When an O atom (bonded to 3 Ga at 1.85 to 1.93 Å) in amorphous Ga-Zn-O with Ga:Zn = 5:1 (pristine structure from quench run 1) is calculated with LAK on r²SCAN geometries (remark: such values missed their lab check; a learned potential made the glass), the oxygen-17 quadrupolar coupling C_Q is 5.22 MHz. When the aqueous oxidation of the Si-Si bond of Si(SiH3)(SnH3)(OH)-SiH3 (a cluster model of SiGeSn) by HO2⁻ (3 further explicit waters, etchant at 1 mol/L, multistep oxidation) is calculated with LC-ωPBE-D3(BJ)/SMD//B3LYP-D4 (remark: this method missed its lab check), the free energy of the pre-reaction complex with respect to the isolated reactants at 25 °C is -15.5 kJ mol⁻¹, the activation free energy from the separated reactants to the first transition state (Si–O bond formation) at 25 °C is 28.0 kJ mol⁻¹, the ΔG (separated reactants → intermediate, bond uncleaved, T = 25 °C) is 12.9 kJ mol⁻¹, the ΔG(isolated reactants → TS2) at 25 °C (Si-O formation, Si-Si and O-O cleavage and 3 H transfers in TS2) is 62.0 kJ mol⁻¹ and the ΔGPC relative to isolated reactants (T = 25 °C) is -517.0 kJ mol⁻¹. We ran r2SCAN meta-GGA on the N interstitial in diplatinum silicide (Pt2Si) in I4/mmm (remark: not checked against measurements) and found that its defect formation energy relative to the lowest-energy N site at the Pt-rich limit where a native defect becomes spontaneous is 0.14 eV, its defect formation energy relative to the lowest-energy N site at the Si-rich limit where a native defect becomes spontaneous is 1.67 eV and its E_f − E_f,min for N sites at mid-range chemical potentials is 0.90 eV. When the reaction Mo(N(CH3)2)3N* + H* → Mo(N(CH3)2)2N* + HN(CH3)2* on Mo/N-terminated β-Mo2N(001) is calculated with rev-vdW-DF2 (remark: this method puts whole depositions too far uphill), the reaction energy relative to isolated adsorbed species, without coadsorbate interactions is -0.14 eV. We ran RPBE//rev-vdW-DF2 on the reaction CH2CH* → C2H2* + H* on Ir(111) (remark: not checked against measurements) and found that its reaction energy relative to isolated adsorbed species, without coadsorbate interactions is -0.29 eV. When tin interstitial in amorphous Ru50Ta50 (relaxed from the largest voids, site-averaged) is calculated with r2SCAN meta-GGA (remark: not checked against measurements; a learned potential made the glass; other atoms move most in some hops; some hops end in hardly any well), the E_sol at the saddle point of the easiest hop, referenced to bulk Sn is 2.13 eV. When the reaction Ru(cyclo[C(CH(CH3)2)CHCHC(CH2)CHCH])(tmm)* → Ru(tmm)* + cyclo[C(CH(CH3)2)CHCHC(CH2)CHCH]* on Ru(0001) (tmm: trimethylenemethane) is calculated with r²SCAN+rVV10//rev-vdW-DF2 (remark: this method puts whole depositions too far uphill), the reaction energy relative to isolated adsorbed species, without coadsorbate interactions is -0.30 eV. When a substitutional Mg impurity in diamond (carbon) (charge -1, spin 1/2, about C3v symmetry, nucleus: C with 4 C at 1.52 to 1.55 Å, 2.29 Å from the atom with the most spin, mean of 3 alike) is calculated with r²SCAN on HSE06 geometries (remark: in a test radical the isotropic part was over 25% off the all-electron value), the isotropic ¹³C hyperfine coupling constant is 36.4 MHz and the dipolar part of the ¹³C hyperfine interaction, (A∥ − A_iso)/2 is 5.67 MHz. When the aqueous equilibrium [TaF5(OH)]⁻ + HF ⇌ [TaF6]⁻ + H2O is calculated with ωB97M-V/SMD//B3LYP-D4 with 12 explicit outer waters (remark: not checked against measurements, and ωB97M-V/SMD's mean absolute error on binding constants is 1.8 log units), the log10 equilibrium constant (25 °C) is 1.2 and the standard Gibbs free energy of reaction at 25 °C is -6.9 kJ mol⁻¹. We ran DD-RSH-CAM on B on Ca's site in CaF2 in Fm-3m and found that its nearest-neighbor B-F distance (charge state +1) is 1.38 Å, its B displacement from the ideal lattice site, charge state +1 is 0.02 Å, its nearest-neighbor B-F distance (charge state -1) is 1.28 Å, its B displacement from the ideal lattice site, charge state -1 is 1.28 Å, its nearest-neighbor B-F distance (charge state -2) is 1.29 Å and its B displacement from the ideal lattice site, charge state -2 is 1.48 Å. When the aqueous cleavage of the Si-O bond of Si(CH3)3-OSi(OH)3 (a cluster model of a silylated oxide or low-k film) by water (helped by H2SO4) (reactants plus 3 explicit H2O, preformed etchant complex conc. 1 M, direct non-adduct route) is calculated with r²SCAN-D4/SMD//B3LYP-D4 (remark: this method missed its lab check), the activation free energy at 25 °C (largest rise from the reactants or any earlier minimum) is 90.2 kJ mol⁻¹ and the lg(k/s⁻¹) per bond from Eyring theory at 25 °C and c(preassociated etchant) = 1 mol/L is -3.0. We ran HISS on substitutional N on the O site in amorphous In-Ga-O (In:Ga = 2:1) (on O site, pre-defect bond distances to Ga/In/In = 1.85/2.07/2.11 Å) (remark: a learned potential made the glass; not checked against measurements, and a related check on crystals missed; a single hole may be bound too weakly; one site in one model; may include the glass's own relaxation) and found that its effective electron–electron correlation energy U is 1.04 eV. We ran HISS + one-dimensional multiphonon theory with HSE06 coupling on the complex formed by a substitutional C impurity and a substitutional Zn impurity in silicon (Si) (N↑ − N↓ equivalent to 2 μB at q = 0 and 1 μB at q = -1) (remark: the spin is unsure; from an extrapolated curve; other routes probably dominate; such values missed their lab check badly, and real capture can be far faster) and found that its direct non-radiative multiphonon capture cross-section for electrons at 300 K, defect initially in charge state 0 is 1.6e-21 cm². We ran B2GP-PLYP-D3(BJ)//ωB97X-D3(BJ) on the gas-phase dissociative electron attachment e⁻ + WOCl4(NCMe) → WOCl3(NCMe)⁻ + Cl (NCMe: acetonitrile) (remark: not checked against measurements; a ground state's spin is unsure) and found that its thermodynamic threshold (T = 0 K) is 0.91 eV. We ran DFT (PBEsol) on MnP-type palladium monosilicide in Pnma (remark: not checked against measurements) and found that its G/A (ballistic) across (111) is 0.553 ×10¹⁵ S/m² and its direction-averaged specific Sharvin conductance is 0.545 ×10¹⁵ S/m². We ran rev-vdW-DF2 on the HCHO adsorbate on the Hf/N-terminated HfN(100) facet (remark: the program warned about an electronic state) and found that its zero-point energy change on adsorption (ΔZPE) is 0.06 eV, its Bader charge on the adsorbate (net) is -1.16 e, its Δφ on adsorption at 1.03 nm² per adsorbate is 0.51 eV and its ω_max of the adsorbate (harmonic) is 2868 cm-1. We ran r2SCAN meta-GGA on interstitial O in amorphous In2O3 (at a site where it rests at charge 0 as a peroxide ion, with O bonded to In at 2.13 Å, In at 2.32 Å, and O bonded to In at 2.18 Å, In at 2.20 Å, In at 2.47 Å, Fermi level at the conduction band minimum, against ½O2) (remark: a learned potential made the glass; not checked against measurements, and a related check on crystals missed; a single hole may be bound too weakly; one site in one model) and found that its E_f (q = -1) is -0.08 eV. We ran RPBE//rev-vdW-DF2 on adsorbed SiBr on Si-terminated Mo3Si(110) (remark: the same calculation in rev-vdW-DF2 missed its lab check) and found that its formation energy referenced to gas-phase SiH4, HBr and H2 is -1.15 eV. When Al-site Ge in sapphire (aluminum oxide) is calculated with DD-RSH-CAM (remark: the host's gap may be too wide; this method missed its lab check), the transition level (-/+) above Ev is 7.04 eV, the transition level (-/+) below Ec is 2.94 eV, the transition level (3-/-) above Ev is 8.94 eV and the transition level (3-/-) below Ec is 1.04 eV. When the reaction Ga-O + H2 → Ga-H + H-O of one molecule with one Ga-O bond in non-crystalline InGaZnO4 (one bond selected for low product energy, r = 1.84 Å, CN(attacked Ga) = 4 O, CN(leaving O) = 2 Ga + 1 Zn, angles to the bond at the leaving atom 89° and 96°) is calculated with r²SCAN+rVV10 (remark: this method missed its lab check on reaction energies; a learned potential made the glass; other bonds change too; the search is unsure in glasses with a metal; reducing the cations instead may be far more favourable), the energy of the product minus that of the free molecule plus the empty glass is -0.17 eV. We ran r2SCAN meta-GGA on an O atom (bonded to 1 Ga and 3 Zn; 3.86 Å from the defect) at an O vacancy (charge +2; the missing O was bonded to 1 Ga and 2 Zn; nearest metals Zn at 2.3 Å, Zn at 2.6 Å, Zn at 2.7 Å, Zn at 2.7 Å and Ga at 3.1 Å) in amorphous Ga-Zn-O with Ga:Zn = 1:5 (remark: not checked against measurements; a learned potential made the glass; includes a lasting rearrangement of the glass; without the cell's charged background, about 0.2 eV higher per unit of positive charge; with the core hole its sign may differ) and found that its initial-state chemical shift of the O 1s binding energy from its mean in the defect-free film is 0.39 eV and its O 1s BE shift (initial state only, same atom, defective minus pristine) is 0.01 eV. When a C atom (in a molecule with no bond to the surface; bonded to 2 H, C and I) of intact adsorbed EtI on amorphous SiO2 with 4.1 OH per nm² (coverage 0.69 per nm²) is calculated with r²SCAN ΔSCF on r²SCAN+rVV10 geometries (remark: not checked against measurements; one small patch, and a learned potential made the glass; the surface is metastable, as it has a lower form), the core-level C 1s binding-energy shift (relative to C bonded to 2 H, C and I in gaseous EtI) is -0.60 eV, the initial-state part of the C 1s shift (relative to C bonded to 2 H, C and I in gaseous EtI) is 0.26 eV and the final-state (screening) part of the C 1s shift (relative to C bonded to 2 H, C and I in gaseous EtI) is -0.86 eV. We ran harmonic transition-state theory on optB88-vdW//rev-vdW-DF2 on the Langmuir–Hinshelwood step cyclo[C(CHCH)CCCHCHCH](a) + O(a) → cyclo[C(CHC)CCCHCHCH](a) + OH(a) over Mo(321) (remark: the same calculation in rev-vdW-DF2 missed its lab check on barriers) and found that its log10(kf/s⁻¹) at 200 °C, per site at unit coverages is 2.0, its log10(kf/s⁻¹) at 300 °C, per site at unit coverages is 4.0, its log10(kf/s⁻¹) at 400 °C, per site at unit coverages is 5.3 and its log10 kb (s⁻¹ per site, unit coverages) at 300 °C is 6.0. We ran r²SCAN+rVV10 on wurtzite GaN with Gd on 50% of the cation sites (stress-free, one quasi-random Ga24Gd24N48 cell, uniform polarization reversal through the layered hexagonal structure) (remark: 4f levels left out) and found that its transition-state volume per cation is 29.09 Å³, its transition-state c/a ratio is 1.340 and its calculated bandgap energy (at the transition state) is 1.40 eV.